First-principles data

beta-Ga2O3, Li–Li complex (Li_Ga–Li_Ga), charge -1, spin 1/2, on the Ga site with 4 O at a mean 1.84 Å and the Ga site with 4 O at a mean 1.84 Å, about C2 symmetry, nucleus: Li with 4 O at 1.87 to 2.10 Å, part of the defect, 1.91 Å from the atom with the most spin, mean of 2 alike by HSE06 -> isotropic hyperfine constant a(⁷Li) -2.25 MHz, anisotropic ⁷Li hyperfine constant b (A∥ = a + 2b) 1.98 MHz, Voronoi spin population of the atom -0.002 electrons, atomic p spin population ρ_p (PAW sphere) -0.001 electrons
hydroxylated wurtzite ZnO(0001), with 5.6 bridging OH per nm², ordered monolayer of the silanetriol C4H12O3Si (O-H* + R-Si(OH)3 → O-Si(OH)2R* + H2O, R = butyl), 3.7 molecules per nm², 2 per cell by r2SCAN+rVV10 on rev-vdW-DF2 geometries (remark: not checked against measurements; the polar slab has an unscreened field; the silanes aren't cross-linked; protons moved, so the layer isn't quite the equation's product; includes a rearrangement of the surface) -> energy change per molecule on reaction of the gas with the uncoated surface (negative if energy is released) -1.88 eV
(101)-oriented α-cristobalite SiO2 with 4.9 single surface silanol groups per square nanometer, etch step (*O)SiCl3 + HCl(g) + H2O(g) → *OH + H2O(g) + SiCl4(g) (HCl breaking the last Si-O back bond, with H2O as the proton's relay; once the site has reacted with 2 HCl), 1.63 nm² cell by RPBE//r2SCAN+rVV10 (remark: not checked against measurements; a proton is already shared or passed in the adsorbed state; other bonds change too) -> energy of co-adsorption of both molecules prior to reaction (exothermic negative) -0.31 eV
ZB GaAs, H–Mg complex (H_i–Mg_Ga), charge 0, Cs symmetry, local vibrational mode: the 2nd highest of 5 by r²SCAN (remark: the cell may be too small; less sure, as it changed much with one k-point) -> Δω_harm (H→D at the defect) -160.6 cm^-1, harmonic isotopic frequency ratio ω_H/ω_D (D substituted for the H atom of the defect) 1.348, change in harmonic vibrational wavenumber when magnesium-26 replaces magnesium-24 in the defect center -1.3 cm^-1
Si3N4 (amorphous, rearranged, with NH2 and NH), one impact of a neutral 25 eV H atom, incident along the normal, on a line that passes 1.12 Å from N 4.2 Å below the top and 0.41 Å from Si 5.2 Å below the top, slab at 0 K, at the moment of the greatest force on the projectile by r2SCAN+rVV10 on r2SCAN geometries (remark: not checked against measurements; one trajectory, not a mean; a learned potential made the glass) -> relative potential energy (reference: substrate at rest, projectile far from the surface) 18.12 eV
Ru(acac)2(CO)2 adsorbed on Al-terminated RuAl(100) precovered with 14.9 Al per nm², 1.61 nm² cell, acac: acetylacetonate by rev-vdW-DF2 (remark: this method missed its lab check on clean surfaces; the program warned about an electronic state; an adsorbed state may be short-lived; the layer is metastable; the clean surface was searched harder than the layer; it binds differently on the clean surface) -> adsorption energy relative to that on the clean surface (positive = destabilized) 3.01 eV
gas-phase conversion of ZrCl4 to Zr(CH3S)Cl3 via protonolysis by CH3SH with release of HCl by transition-state theory with Eckart tunneling on PW6B95-D3(BJ)//ωB97X-D3(BJ) (remark: the same calculation in ωB97M-V missed its lab check on rates) -> log10 of the high-pressure-limit rate constant (cm³ molecule⁻¹ s⁻¹) at 100 °C -21.6, log10 of the high-pressure-limit rate constant (cm³ molecule⁻¹ s⁻¹) at 200 °C -19.9, log10 of the high-pressure-limit rate constant (cm³ molecule⁻¹ s⁻¹) at 300 °C -18.7, log10 of the high-pressure-limit rate constant (cm³ molecule⁻¹ s⁻¹) at 400 °C -17.9
an O vacancy with added H near the interface of SiO2 on Si(001), 1.1 Å into the amorphous SiO2 from interface 1 by HISS (remark: one site in one model; shallow levels aren't counted) -> stable charge state throughout the Si band gap 1 e
oxidative attack of H2O2 on the Si–Ge bond of the Si(GeH3)(SiH3)(OH)–GeH3 cluster model of SiGe in water, 3 further explicit waters, etchant at 1 mol/L, multistep oxidation by ωB97M-V/SMD//B3LYP-D4 (remark: this method missed its lab check; in ωB97M-V/SMD it lies below a neighboring minimum, so is no barrier from that side) -> G_rel of the Si–O bond-forming, H-transfer transition state TS1 (25 °C, zero at separated reactants) 71.7 kJ mol⁻¹
otherwise H-passivated Si(001)-2×1 surface, reaction GeH3SiH3(g) → GeH3* + SiH3* (dissociative adsorption) at neighbouring atoms of two dimers in one row (bare Si and bare Si), 2.36 nm² cell by transition-state theory on rev-vdW-DF2//r2SCAN+rVV10 (remark: r2SCAN+rVV10 missed its lab check on barriers) -> log10[k(800 °C)/s⁻¹], starting from the adsorbed state 11.1, log10[k(1000 °C)/s⁻¹], starting from the adsorbed state 11.2
amorphous InGaZnO4 with an amorphous SiO2 overlayer (model #2), O atom (bonded to 2 Si at 1.60 to 1.64 Å with an angle of 123°; 3.5 Å from the defect's centre; 5.9 Å into the amorphous SiO2 from the other interface) at an O vacancy (charge 0; 5.7 Å into the amorphous SiO2 from the interface) in a stack by PBEsol ΔSCF on HSE06 geometries (remark: atoms' shifts narrowly missed their lab check; one small model of the interface) -> E_B(O 1s, with defect) − E_B(O 1s, same atom without defect) -0.05 eV, initial-state contribution to the O 1s core-level shift relative to the same atom without the defect 0.00 eV, final-state contribution to the O 1s core-level shift relative to the same atom without the defect -0.05 eV
TiTaN2 (#141), Ag–vacancy pair moving on the N sublattice, an ordered alloy by r²SCAN (remark: this method missed its lab check; diffusion in real samples may be far faster) -> activation energy of diffusion with equilibrium vacancies, referenced to N2 4.41 eV